{"compound": "zirconium disilicide", "space_group": "Cmcm", "system": "interstitial C, most stable site, C next to 3 Si and 2 Zr", "method": "r2SCAN meta-GGA", "remark": "rough, from a coarse k-mesh", "relaxation volume [Å³]": 11.9}
{"compound": "Si–Si bond rupture on H₂O attack in aqueous medium (silicon represented by the cluster Si(SiH3)F2–SiH3)", "system": "1 further explicit water, in pure water, direct path with no adduct", "method": "LC-ωPBE-D3(BJ)/SMD//B3LYP-D4", "remark": "this method missed its lab check", "Gibbs energy of the reactant complex relative to the separated reactants (25 °C) [kJ/mol]": 20.5, "Gibbs energy of the transition state relative to the separated reactants (Si-O forms, Si-Si breaks and H transfer, 25 °C) [kJ/mol]": 123.3, "Gibbs energy of the product complex relative to the separated reactants (25 °C) [kJ/mol]": -94.1}
{"compound": "Rh(111) (clean surface)", "system": "Br atom (bonded to Si, and to Rh of the surface; one of 3 alike) of intact adsorbed SiBr4, coverage 1.01 per nm²", "method": "RPBE ΔSCF on r²SCAN+rVV10 geometries", "remark": "not checked against measurements; at best metastable, as a reacted form is lower", "core-level Br 3d5/2 binding-energy shift (relative to Br bonded to Si in gaseous SiBr4, after adding the adsorbate-free surface's work function) [eV]": -1.25}
{"compound": "a Ge dangling bond (backed by two O and one Ge) near the interface of GeO2 on Ge(001) (model 2)", "system": "1.1 Å into the amorphous GeO2 from interface 1, total charge 0, reaction: Ge-H → H in one of that atom's back bonds", "method": "HISS + transition-state theory with a kT/h prefactor", "remark": "one path at one site in one model; the bonds that change differ from those named; not checked against measurements", "log10 of the zero-point-corrected forward rate per second (at 125 °C)": -13.5, "log10 of the zero-point-corrected forward rate per second (at 400 °C)": -2.5, "log10 of the zero-point-corrected reverse rate per second (at 125 °C)": -2.6, "log10 of the zero-point-corrected reverse rate per second (at 400 °C)": 4.0}
{"compound": "amorphous indium gallium oxide (2:1 In:Ga) with one O replaced by Cl", "system": "mean over sites", "method": "HSE06 (relaxed in HSE06) + transition-state theory with r²SCAN prefactors", "remark": "a learned potential made the glass; not checked against measurements; a lower hop is often missed; one hop doesn't show how mobile it is", "log10 of the lowest-barrier hop's rate per second (charge +1, Cl moves to another place, at 100 °C)": -9.4, "log10 of the lowest-barrier hop's rate per second (charge +1, Cl moves to another place, at 250 °C)": -3.1, "log10 of the lowest-barrier hop's rate per second (charge +1, Cl moves to another place, at 400 °C)": 0.5}
{"compound": "a-InGaO (In:Ga = 1:2)", "system": "O atom (bonded to 1 In and 3 Ga; to 3 Ga without the defect; 3.13 Å from the defect) at an O vacancy with one H 4.3 Å away (charge +1; as H on metal; the missing O was bonded to 1 In and 2 Ga; the metals nearest to the vacant site are Ga at 1.9 Å, In at 2.0 Å, Ga at 2.3 Å, In at 2.9 Å and Ga at 3.5 Å)", "method": "r2SCAN meta-GGA", "remark": "not checked against measurements; a learned potential made the glass; without the cell's charged background, about 0.2 eV higher per unit of positive charge; with the core hole its sign may differ", "initial-state O 1s binding-energy shift (relative to its element's mean in the defect-free film) [eV]": 0.11, "initial-state O 1s binding-energy shift (relative to the same atom without the defect) [eV]": 0.00}
{"compound": "transition state of the gas-phase reaction HfCl4 + Si(OH)3(Si(OH)3) → Hf(Si(OH)3)Cl3 + SiCl(OH)3", "system": "singlet path; second reactant: a molecular model of an oxygen vacancy, which is an Si-Si bond; surface modeled: silica", "method": "ωB97X-D3(BJ)", "remark": "another of the model's groups binds in the highest saddle, which may lie too low", "Hf-Cl distance (breaking bond) [Å]": 3.26, "Hf-Cl Mayer bond order (breaking bond)": 0.11, "Si-Si distance (breaking bond) [Å]": 3.26, "Si-Si Mayer bond order (breaking bond)": 0.09, "Hf-Si distance (forming bond) [Å]": 2.65, "Hf-Si Mayer bond order (forming bond)": 0.83}
{"compound": "clean InN (10-10) facet", "system": "reaction N2H4(g) → NH2* + NH2* (dissociative adsorption; NH2 goes to the N atom and NH2 to the In atom) at two top atoms that face each other across a trough (bare In and bare N), 1.61 nm² cell", "method": "HSE06-D3(BJ)//r²SCAN+rVV10", "remark": "r2SCAN+rVV10 missed its lab check on barriers; a barrierless path may exist", "activation barrier (from the adsorbed state) [eV]": 2.33, "transition-state energy (relative to the separated reactants) [eV]": 0.52, "reverse barrier [eV]": 2.32}
{"compound": "amorphous Ga2O3", "system": "Ga atom (bonded to 4 O; 3.69 Å from the defect) at interstitial H (charge -1; as a hydroxyl; nearest metals Ga at 2.5 Å, Ga at 2.5 Å, Ga at 2.8 Å, Ga at 2.9 Å and Ga at 3.1 Å)", "method": "r2SCAN meta-GGA", "remark": "such values missed their lab check; a learned potential made the glass; metals trap two of the electrons; the sign means little, as η is near 1", "quadrupole coupling C_Q of ⁷¹Ga [MHz]": 7.1, "field-gradient asymmetry η": 0.97}
{"compound": "N2H4* on CH2CHCH2-precovered Mo(321), 2.7 CH2CHCH2 nm⁻²", "system": "1.11 nm² cell", "method": "rev-vdW-DF2", "remark": "the layer rearranges into a higher form than its reference, and a lower one may exist", "shortest bond from adsorbate N to surface Mo [Å]": 2.28, "longest N-H bond length within the adsorbate [Å]": 1.04, "N-N bond length within the adsorbate [Å]": 1.47}
{"compound": "wurtzite zinc oxide", "system": "complex of an Ag atom occupying a Zn lattice site and a Si atom occupying a Zn lattice site, charge +2, C1 symmetry, local vibrational mode: the 4th highest of 4, mostly of atoms other than the defect's Si", "method": "r2SCAN meta-GGA", "remark": "its lab check passed, but had no case like this", "isotope shift of the harmonic wavenumber (³⁰Si in place of ²⁸Si at the defect's Si) [cm-1]": -0.9}
{"compound": "MgO", "space_group": "Fm-3m", "system": "Ti on Mg's site next to a vacancy of Mg, charge +2, spin 1, about C2v symmetry, nucleus: Ti with 6 O at 1.88 to 2.10 Å, part of the defect, 4.58 Å from the atom with the most spin", "method": "PBEsol on HSE06 geometries", "remark": "transition-metal guests' couplings missed their lab check; HSE06, which gave the structure, may spread the hole too far", "isotropic ⁴⁷Ti hyperfine coupling a [MHz]": -0.01, "axial ⁴⁷Ti hyperfine coupling b (A∥ = a + 2b) [MHz]": -0.03}